crystal, space group, method, shear modulus [GPa], Young's modulus of elasticity [GPa]
tetragonal HfCuGeAs, P4/nmm, r²SCAN, 75.3, 189
monoclinic MnFe₃B₄, Pm, r²SCAN, 169, 402
cubic LiVCo₂, Fm3̄m, r²SCAN, 78, 194
monoclinic NaMgTiTaO₆, P2₁, GGA-PBEsol, 93, 235
tetragonal Ti₅Mn₃C, P4/mmm, r²SCAN, 67, 171
Ti2MnZnGa4, P4/mmm, GGA-PBEsol, 80, 196
rhombohedral MnIr₂B, R3m, r²SCAN, 127, 324
tetragonal NbNiC, P4/nmm, GGA-PBEsol, 134, 341